[r2SCAN] triclinic VS2N3Cl2 (space group P-1), v_{N}^0 (next to 2 S), supercell of 32 atoms: total magnetic moment per cell = 1 μ_B, maximum site-projected spin moment = 0.731 μ_B
[r2SCAN] tetragonal NpOSe (space group P4/nmm), V_{Se}^0, supercell of 24 atoms: total magnetic moment per cell = 26 μ_B, maximum site-projected spin moment = 3.435 μ_B
[HISS] niobium gallium carbide MAX phase (space group P6_3/mmc), F_{C}, site fraction 1/8: DOS within ~0.4 eV of EF = 0.281 states/eV per atom
[AM05] tetragonal Al4NiIr2Ru (space group P4mm), Ag_{Ir} (14-fold site), site fraction 1/8: DOS within ~0.4 eV of EF = 0.323 states/eV per atom
[r2SCAN] Sc8Te (space group P-62m): lattice parameter a = 8.477 Å, unit-cell parameter c = 3.538 Å
[r2SCAN] MnZnSnSe4 (space group Imma): DOS within ~0.4 eV of EF = 0.210 states/eV per atom, spin polarisation in the vicinity of the Fermi level = 45.78 %, maximum site-projected spin moment = 4.418 μ_B
[HISS] (11-20)-oriented hexagonal PdBaO3 surface (space group P6_3mc), t_film = 8.5 Å: ionization potential = 6.88 eV
[r²SCAN+SOC] (1 0 0)-oriented tetragonal Pt2Rh5 surface (space group I4/mmm), t_film = 5.4 Å: calculated band gap = 0.00 eV
[r²SCAN+D3(BJ)] monoclinic InPd2 (space group C2/m), B_{i}^0, supercell of 36 atoms: DOS within ~0.4 eV of EF = 0.325 states/eV per atom
[HSE06] trigonal GaIn3PAs3 (space group P3m1): lattice parameter a = 4.198 Å, unit-cell parameter c = 13.83 Å, density = 5.271 g/cc, mean nearest-neighbour distance = 2.546 Å, min. internuclear distance = 2.469 Å
[HISS] (11-20)-oriented trigonal Pd2ZrO6 surface (space group P-31m), t_film = 5.1 Å: electron affinity χ = 5.80 eV
[r²SCAN+SOC] (1 0 0)-oriented tetragonal zinc telluride surface (space group P4_2/mnm), t_film = 14.8 Å: electron affinity χ = 3.49 eV [experiment: ZnTe (zincblende, F-43m): electron affinity = 3.53 eV (300 K)]